Within ωB97M-V/C-PCM//B3LYP-D4, H2O2-mediated oxidation of the silicon model compound Si(SiH3)2(OH)–H at the Si–H bond in aqueous solution (with 3 extra water molecules treated explicitly, 1 mol L⁻¹ etchant, oxidation via a multistep mechanism) (remark: this method missed its lab check; the change with temperature is unreliable; probably too high, as this functional overestimates saddles with a long O-O bond) is found to have a log10 of the Eyring rate constant per bond (s⁻¹) at 80 °C and 1 M etchant of -8.0.

aqueous Y-O scission with HF as the etching species (YCl2(H2O)-OY(OH)2(H2O) cluster for Y2O3) (plus 3 explicit H2O, etchant conc. 1 M, route beginning with attachment of the incoming group to the metal) was studied in ωB97M-V/C-PCM//B3LYP-D4 (remark: this method missed its lab check; the change with temperature is unreliable; the metal has fewer neighbors than in many solids, so may react far more easily than its film; the metal may hold too few waters; ωB97M-V's barriers on metals are below measured ones; forms with a further bridge, which can be much lower, were left out), where its log10 of the Eyring rate constant per bond (s⁻¹) at 80 °C and 1 M etchant equals 0.9.

Within PBE0-D3(BJ)/SMD//B3LYP-D4, the aqueous cleavage of the Ge-O bond of GeH2(GeH3)-OH (a cluster model of germanium) by H2O2 (keeping its O-O bond) (3 additional explicit H₂O, etchant at 1 mol L⁻¹, associative reaction path) (remark: this method missed its lab check; the change with temperature is unreliable) is found to have a log10 of the Eyring rate constant per bond (s⁻¹) at 80 °C and 1 M etchant of -2.3.

the Si-N bond-breaking reaction in wet etching of silicon nitride (modeled as a Si(NH2)3-NHSiH3 cluster) by aqueous HF2⁻ with NH4⁺ (microsolvated by 3 additional H2O, c(preassociated etchant) = 1 mol/L, associative path) was studied in r2SCAN-D4/SMD//B3LYP-D4 (remark: this method missed its lab check; the change with temperature is unreliable; probably overstates the barrier, as another protonated group would leave first; ωB97M-V's Si-N barriers are far below those from measured etch rates), where its log10 of the Eyring rate constant per bond (s⁻¹) at 80 °C and 1 M preassociated etchant equals 6.9.

Within LC-ωPBE-D3(BJ)/SMD//B3LYP-D4, the aqueous cleavage of the Si-N bond of Si(OSiH3)(NH2)2-NHSiH3 (a cluster model of silicon oxynitride) by water (3 further explicit waters, in pure water, associative path) (remark: this method missed its lab check; the change with temperature is unreliable; ωB97M-V's Si-N barriers are far below those from measured etch rates) is found to have a common logarithm of the transition-state theory (TST) rate per bond per second in pure water at 80 °C of -0.3 and a common logarithm of the transition-state theory (TST) rate per bond per second in pure water at 160 °C of 0.5.

Within PBE0-D3(BJ)/SMD//B3LYP-D4, the aqueous cleavage of the Si-N bond of Si(NH2)2F-NH2 (a cluster model of silicon nitride) by water (3 further explicit waters, in pure water, associative path) (remark: this method missed its lab check; the change with temperature is unreliable; ωB97M-V's Si-N barriers are far below those from measured etch rates) is found to have a common logarithm of the transition-state theory (TST) rate per bond per second in pure water at 80 °C of 3.4 and a common logarithm of the transition-state theory (TST) rate per bond per second in pure water at 160 °C of 3.2.

Within ωB97M-V/C-PCM//B3LYP-D4, aqueous Ge-O scission with HF2⁻ as the etching species (Ge(OH)2F-OGe(OH)3 cluster for GeO2) (3 additional explicit H₂O, etchant at 1 mol L⁻¹, associative reaction path) (remark: this method missed its lab check; the change with temperature is unreliable) is found to have a log10 of the Eyring rate constant per bond (s⁻¹) at 80 °C and 1 M etchant of 6.6.

Within r2SCAN-D4/SMD//B3LYP-D4, aqueous Si-O scission with HF2⁻ as the etching species (SiF3-OSi(OH)3 cluster for SiO2) (3 additional explicit H₂O, etchant at 1 mol L⁻¹, associative reaction path) (remark: this method missed its lab check; the change with temperature is unreliable) is found to have a log10 of the Eyring rate constant per bond (s⁻¹) at 80 °C and 1 M etchant of 8.6.

Within r2SCAN-D4/SMD//B3LYP-D4, the aqueous cleavage of the Si-O bond of Si(OH)2F-OSi(OH)3 (a cluster model of SiO2) by OH⁻ (6 further explicit waters, etchant at 1 mol/L, associative path) (remark: this method missed its lab check; the change with temperature is unreliable) is found to have a log10 of the Eyring rate constant per bond (s⁻¹) at 80 °C and 1 M etchant of 6.2.

cleavage of the Si–C bond in Si(OH)2F-CH3, a molecular model of low-k organosilicate glass, by the HF2⁻ ion in water (with 3 extra water molecules treated explicitly, 1 mol L⁻¹ etchant, direct pathway involving no adduct) was studied in LC-ωPBE-D3(BJ)/SMD//B3LYP-D4 (remark: this method missed its lab check; the change with temperature is unreliable), where its log10 of the Eyring rate constant per bond (s⁻¹) at 80 °C and 1 M etchant equals -10.9.

aqueous Ta-O scission with HCl as the etching species (TaO(OH)2-OTaO(OH)2 cluster for Ta2O5) (3 extra explicit H2O, [preassociated etchant] = 1 M, via initial coordination of the entering group to the metal) was studied in ωB97M-V/C-PCM//B3LYP-D4 (remark: this method missed its lab check; the change with temperature is unreliable; rough, as its top isn't a saddle; the metal has fewer neighbors than in many solids, so may react far more easily than its film; the metal may hold too few waters; ωB97M-V's barriers on metals are below measured ones; forms with a further bridge, which can be much lower, were left out), where its log10 of the Eyring rate constant per bond (s⁻¹) at 80 °C and 1 M preassociated etchant equals 6.4.

Within DLPNO-CCSD(T)/CBS//B3LYP-D4 plus ωB97M-V/SMD solvation, the aqueous cleavage of the Si-O bond of Si(OH)2-O in the ring Si(OH)2O(SiH2O) (a cluster model of strained SiO2) by water (3 further explicit waters, in pure water, associative path) (remark: this method missed its lab check; the change with temperature is unreliable) is found to have a common logarithm of the transition-state theory (TST) rate per bond per second in pure water at 80 °C of 5.5 and a common logarithm of the transition-state theory (TST) rate per bond per second in pure water at 160 °C of 5.1.

Within r2SCAN-D4/SMD//B3LYP-D4, the aqueous cleavage of the Ga-O bond of Ga(OH)2(H2O)-OIn(OH)2(H2O) (a cluster model of an oxide of In, Ga, Zn or Sn, such as IGZO or ITO) by oxalic acid (plus 3 explicit H2O, etchant conc. 1 M, route beginning with attachment of the incoming group to the metal) (remark: this method missed its lab check; the change with temperature is unreliable; the metal has fewer neighbors than in many solids, so may react far more easily than its film; the metal may hold too few waters; ωB97M-V's barriers on metals are below measured ones; forms with a further bridge, which can be much lower, were left out) is found to have a log10 of the Eyring rate constant per bond (s⁻¹) at 80 °C and 1 M etchant of 6.1.

Within LC-ωPBE-D3(BJ)/SMD//B3LYP-D4, cleavage of the Si–O bond in Si(CH3)2(OH)-OSiH3, a molecular model of low-k organosilicate glass, by the OH⁻ ion in water (3 additional explicit H₂O, etchant at 1 mol L⁻¹, associative reaction path) (remark: this method missed its lab check; the change with temperature is unreliable) is found to have a log10 of the Eyring rate constant per bond (s⁻¹) at 80 °C and 1 M etchant of 1.3.

the aqueous cleavage of the Si-O bond of Si(CH(CH3)2)(OH)2-OSiH3 (a cluster model of a low-k film or a silane's monolayer) by HF with H3O⁺ (microsolvated by 3 additional H2O, c(preassociated etchant) = 1 mol/L, associative path) was studied in PBE0-D3(BJ)/SMD//B3LYP-D4 (remark: this method missed its lab check; the change with temperature is unreliable), where its log10 of the Eyring rate constant per bond (s⁻¹) at 80 °C and 1 M preassociated etchant equals 0.5.

the aqueous cleavage of the Si-O bond of Si(OH)3-OGe(OH)3 (a cluster model of SiGe's oxide) by H3PO4 (3 further explicit waters, etchant at 1 mol/L, associative path) was studied in r2SCAN-D4/SMD//B3LYP-D4 (remark: this method missed its lab check; the change with temperature is unreliable), where its log10 of the Eyring rate constant per bond (s⁻¹) at 80 °C and 1 M etchant equals 3.0 and its log10 of the Eyring rate constant per bond (s⁻¹) at 160 °C and 1 M etchant equals 2.5.